Simulation summary

At the r2SCAN+rVV10 level, the band of the Si-O stretch of O bonded to C and Si (mixed with the symmetric Si-C stretch of CH3 bonded to Si; one mode per cell) at the reacting site after the step O-H* + SiMe3(OEt) → O-SiMe2(OEt)* + CH4 on Q³ α-cristobalite SiO2(101) surface (4.9 SiOH nm⁻²) (lateral cell size 1.6 nm²) (remark: such values missed their lab check in r2SCAN+rVV10; the product may have lower forms) shows a harmonic normal-mode frequency of 744 cm⁻¹ and a vibrational wavenumber in the harmonic approximation with hydrogen exchanged for deuterium of 634 cm⁻¹.
At the r2SCAN+rVV10 level, the band of the rock of GeH2 bonded to Ge (mixed with the wag of H bonded to Ge and Si; rock of GeH2 bonded to two Ge; one mode per cell) at the reacting site after the step Ge2H6(g) → Ge2H5* + H* (at the two atoms of one dimer (bare Si and bare Ge)) on clean Si(001)-(2×1) surface (lateral cell size 2.4 nm²) (remark: the product may have lower forms) shows a harmonic normal-mode frequency of 426 cm⁻¹.
According to DFT (PBEsol), the band of the rock of CH3 bonded to Si (mixed with the rock of CH3 bonded to Mo and Si; the higher in wavenumber of 2 such; one mode per cell) at the reacting site after the step SiMe3(NMe2) → SiMe3* + NMe2* on clean Mo(110) (lateral cell size 1.1 nm²) (remark: such values missed their lab check in r2SCAN+rVV10; the product may have lower forms) has a harmonic normal-mode frequency of 790 cm⁻¹.
At the rev-vdW-DF2 level, the band of the O-H stretch of weakly hydrogen-bonded OH bonded to two Hf (the higher in wavenumber of 2 such; 2 modes per cell) at the reacting site before the step O-H* + O-HfCl3* → (O)2HfCl2* + HCl (earlier: HfCl4 binds at O-H and loses Cl as HCl) on amorphous HfO2 with 6.7 OH per nm² (1.2 nm² cell) (remark: such values missed their lab check in r2SCAN+rVV10; one small patch, and a learned potential made the glass) shows a harmonic freq. (intensity-weighted avg.) of 3614 cm⁻¹.
According to r2SCAN+rVV10, the band of the C-C stretch of CH3 bonded to C (mixed with the antisymmetric Si-N stretch of NH bonded to two Si; the higher in wavenumber of 2 such; one mode per cell) at the reacting site after the step Ru(dmbd)(CO)3 → Ru(dmbd)(CO)2* + CO (dmbd = 2,3-dimethylbutadiene) on β-Si3N4(0001) with NH2 and NH coverages of 6.0 and 6.0 nm⁻² (lateral cell size 1.5 nm²) (remark: such values missed their lab check in r2SCAN+rVV10; the product may have lower forms) has a harmonic normal-mode frequency of 925 cm⁻¹.
According to r2SCAN+rVV10, a gain peak (mostly the C-H stretch of CH2 bonded to two C; the lower in wavenumber of 2 such) in the infrared difference spectrum (after less before, reacting groups only, field normal to the surface, 20 cm-1 line width) of the step Ru(EtCp)2 → C14H17Ru* + H* (Ru(EtCp)2 dissociates at a C-H bond of an ethyl's CH3) on Ir(111)-(2×2)-O (fcc hollow, 1/4 ML) (lateral cell size 1.0 nm²) (remark: such values missed their lab check in r2SCAN+rVV10; the product may have lower forms) has a harmonic normal-mode frequency of 2779 cm⁻¹.